gas-phase proton-transfer reaction NbH2Cl3 + H2 → NbH3Cl2 + HCl; ωB97X-D3(BJ); r(Nb–Cl) of the reacting bond in the first reactant 2.30 angstrom; MBO(Nb–Cl) for the reacting bond in the first reactant 1.08; q_Hirshfeld(Nb) in the first reactant 0.67 e; length of the H-H bond of the second reactant that undergoes reaction 0.76 angstrom; second-reactant H–H Mayer bond order for the bond that reacts 1.00
association complex formed by NbH2Cl3 and AlH3 in the gas phase before they exchange ligands to yield NbH3Cl2 and AlH2Cl, spin multiplicity 1; ωB97X-D3(BJ); Nb–Cl separation for the bond that undergoes scission in the reaction 2.29 angstrom; Mayer bond order (MBO) of the Nb–Cl bond cleaved during the reaction 1.15; Al–H separation for the bond that undergoes scission in the reaction 1.72 angstrom; Mayer bond order (MBO) of the Al–H bond cleaved during the reaction 0.41; d(Nb–H) for the bond formed by the reaction 1.85 angstrom; Mayer bond order of the Nb–H bond formed in the reaction 0.53
the gas-phase ligand exchange Nb((CH3)3CN)(N(CH3)2)3 + BCl3 → Nb((CH3)3CN)(N(CH3)2)2Cl + BCl2N(CH3)2; ωB97X-D3(BJ); new Nb–Cl bond length in the first product 2.36 angstrom; Mayer bond order between the newly bonded Nb and Cl atoms in the first product 0.91; Hirshfeld atomic charge of niobium in product 1 0.74 e; r(B–N) for the bond formed in the second product 1.39 angstrom; MBO of the newly formed B–N bond in product 2 1.48; Hirshfeld charge of the boron atom in the second product 0.16 e